We ran transition-state theory on r2SCAN+rVV10 on tricarbonyl(1,3-cyclohexadiene)ruthenium adsorbed on a full inhibitor layer of acetic acid (bound by AcOH + OH* → C2H3O2* + H2O; 3.4 per nm²), less one molecule per cell, on non-crystalline SiO2 with 4.1 surface OH groups per square nanometer (cell footprint 1.45 nm²) (remark: not checked against measurements; one patch of a glass that a learned potential made; the slab has a lower form; with estimated vibrations) and found that its Arrhenius activation energy of molecular desorption (250 °C) is 0.59 eV, its log10 of the prefactor of molecular desorption in s⁻¹ (250 °C) is 18.1, its log10 of the rate constant of molecular desorption in s⁻¹ (150 °C) is 11.0 and its log10 of the rate constant of molecular desorption in s⁻¹ (250 °C) is 12.4.

When Cl_O in a-InGaZnO4 (cooling rate 270 K/ps) (charge +1, as a chloride ion, with Cl bonded to In at 2.53 Å, In at 2.56 Å) is calculated with r²SCAN (remark: a learned potential made the glass), the highest harmonic wavenumber of the defect's atoms, with the host held is 271 cm-1 and the Bader charge of that Cl is -0.63 e.